Calculated properties

The (001) surface plane of MgK₂Cl₄ (I4/mmm) (top layer Cl, then K, from the bulk band edges) was studied in r2SCAN+rVV10, where its CBM depth below vacuum equals 0.89 eV.
Within PBE0, C on O's site next to Ga on Zr's site in monoclinic ZrO2 (P21/c) (remark: the host may rearrange around C_O–Ga_Zr(+5); C_O–Ga_Zr(+5) may not be converged) is found to have a (5+/3+) level relative to the valence band maximum of 2.58 eV.
A random alloy of Sc₀.₂₅Ta₀.₇₅CoGe (Pnma) was studied in r2SCAN, where its formation energy equals -0.43 eV atom⁻¹.
A self-trapped electron in CdHg₂MgTe₄ (I-42m) was studied in r2SCAN+rVV10 (remark: no self-trapped carrier was found), where its energy gain of the trapped state over the delocalized state equals 0.00 eV.
Lithium in an interstitial position in Nb₂O₅ (P1) (at the chemical potential limit most favorable to the defect) was studied in r2SCAN with HSE06 band edges, where its ΔHf (EF = E_VBM + Eg/2) equals -1.20 eV.
Within r2SCAN with HSE06 band edges, Se vacancy in KCuZrSe3 (Cmcm) (site 8f at 0 0.38 0.55, in the growth that favours it most) (remark: further charges may be stable) is found to have an E_f(q = +2, EF = E_VBM) of 0.32 eV.
The (111) surface of SrCaCuSi3 (Fmmm) (ending in CuSi over SrCa) was studied in r2SCAN, where its outward shift δz of outer Cu atoms with respect to mid-slab equals -0.37 Å and its outward shift δz of outer Si atoms with respect to mid-slab equals 0.03 Å.
The (001) surface plane of TmO₂H₂Cl (P2₁/m) (top layer Cl, then H) was studied in r2SCAN+rVV10 (remark: 4f levels left out), where its isotropic surface stress f (tensile positive) equals 0.1 N/m.
Within r2SCAN, the (111) surface plane of ZnMg₃O₄ (P4/mmm) (top layer half a plane of ZnO, then MgO) is found to have a surface LUMO depth below the bulk conduction band minimum of 1.02 eV and an isotropic surface stress f (tensile positive) of 2.7 N/m.
Within DD-RSH-CAM, a vacancy on the oxygen sublattice in tilasite (CaMgAsO₄F) (8f site at (0.18, 0.44, 0.92)) (remark: further charges may be stable) is found to have a (2+/0) level relative to the valence band maximum of 4.64 eV and a (2+/0) level's depth below the conduction band minimum of 4.20 eV.
Within r2SCAN+rVV10, a self-trapped electron in Sr5Al2Sb6 (Pnma) is found to have an energy gain of the trapped state over the delocalized state of 0.02 eV, a level depth from the CBM (E_CBM − E) of 0.27 eV and a lattice distortion energy of 0.25 eV.
Within HSE06, lithium replacing zinc neighboring indium replacing zinc in zinc-blende ZnSe (F-43m) (remark: shallow levels aren't counted) is found to have an only thermodynamically stable charge state of 0 e.